Computed values

r2SCAN predicts that the EuBi₂O₄I (001) surface (space group P4/mmm) (terminated by half a layer of I over Bi, from the bulk band edges) has a VBM depth below vacuum of 6.81 eV. HSE06 gives the Zn₂Ge₃O₈ (111) surface (space group C2/m) (terminated by O over GeO, from the bulk band edges) a VBM depth below vacuum of 8.34 eV. r2SCAN gives the Mg₃ZnO₄ (111) surface (space group P4/mmm) (terminated by MgO over MgO and MgO, from the bulk band edges) a VBM depth below vacuum of 4.65 eV. HSE06 gives the Gd₅Y₃O₁₂ (011) surface (space group I2₁2₁2₁) (terminated by GdO₂ over Y₂O₂, from the bulk band edges) a VBM depth below vacuum of 5.81 eV. r2SCAN gives the Li₄P₂O₈·4H₂O (100) surface (space group P2₁/c) (terminated by H over LiO, from the bulk band edges) a VBM depth below vacuum of 6.03 eV. r2SCAN gives the arsenopyrite-type RuAsS (100) surface (terminated by S over Ru, from the bulk band edges) a VBM depth below vacuum of 6.07 eV. r2SCAN gives the TlEuMo₂O₈ (201) surface (space group P4/nnc) (terminated by O (out of Mo₂O₂) over Tl (out of TlEu), O, half a layer of Mo₂O₂, O, O, Eu (out of TlEu), O, O, O, Mo₂O (out of Mo₂O₂) and O, from the bulk band edges) a VBM depth below vacuum of 7.43 eV. r2SCAN+U predicts that the (001) surface of CuFeO(PO₄) (space group Pnma) (terminated by 2 O over Fe, from the bulk band edges) has a VBM depth below vacuum of 6.37 eV. r2SCAN+rVV10 predicts that the SrCa₂Bi₂ (101̄1) surface (space group P3̄m1) (terminated by Ca over Bi, from the bulk band edges) has a VBM depth below vacuum of 3.41 eV. HSE06 predicts that the wolframite NiWO₄ (011) surface (terminated by O over Ni, from the bulk band edges) has a VBM depth below vacuum of 7.30 eV. HSE06 gives the BaCoOS (100) surface (space group Cmcm) (terminated by BaCoOS over BaCoOS, from the bulk band edges) a VBM depth below vacuum of 4.90 eV. HSE06 gives the (11-1) surface of C12H12CdI2N6 (space group P-1) (ending in 2 H over 2 H and C2I, from the bulk band edges) a VBM depth below vacuum of 6.23 eV. HSE06 gives the (011) surface of Gd3MoO7 (space group P212121) (ending in half a plane of O over O, O, 2 O, 2 O, 3 Gd, 2 Mo, 3 Gd, 2 O, 2 O, O, O, 2 O and 2 O, from the bulk band edges) a VBM depth below vacuum of 5.12 eV. r2SCAN+U predicts that the LaFe₃(BO₃)₄ (112̄3) surface (space group R32) (terminated by O over half a layer of O, La (out of LaO), half a layer of B, half a layer of O, O, BO, half a layer of Fe, O (out of 3 O) and O, from the bulk band edges) has a VBM depth below vacuum of 6.49 eV. HSE06 predicts that the Ta₄Rh₅Sb₅ (110) surface (space group I4̄) (terminated by Rh over TaSb, from the bulk band edges) has a VBM depth below vacuum of 4.93 eV. r2SCAN gives the 6H-perovskite Ba₃CaSb₂O₉ (001) surface (terminated by half a layer of Ca over O, from the bulk band edges) a VBM depth below vacuum of 4.29 eV.